DFT results

gas-phase dissociation Al(EtCp)Me2 → AlMe2 + EtCp | ωB97M-V//ωB97X-D3(BJ) (remark: not checked against measurements) | energy required to break the bond at T = 0 K: 3.49 eV
Al,Si-codoped m-Hf0.5Zr0.5O2 (P21/c), 6.25% Al and 3.12% Si per cation site, compensating V_O on 1.56% of O sites, no applied stress, one SQS realization with cell contents Zr15Hf14Al2SiO63 | DFT (PBEsol) (remark: not checked against measurements) | calculated bandgap (counting any defect levels): 3.71 eV
Al(N(CH3)3) adsorbed on Ni(111) | RPBE//rev-vdW-DF2 (remark: the same calculation in rev-vdW-DF2 missed its lab check) | ΔEf [Al(s), CH4(g), NH3(g), H2(g) reference]: 2.06 eV
a single Ru adatom on bare β-Mo2N(001) | transition-state theory on r2SCAN+rVV10 with rev-vdW-DF2's prefactor (remark: this method missed its lab check on barriers; the slab's magnetism may be an artefact) | site-to-site jump frequency per path along the easiest direction at 25 °C: 0.0076 s⁻¹ | site-to-site jump frequency per path along the easiest direction at 100 °C: 5.8 s⁻¹ | site-to-site jump frequency per path along the easiest direction at 250 °C: 11000 s⁻¹ | site-to-site jump frequency per path along the easiest direction at 400 °C: 740000 s⁻¹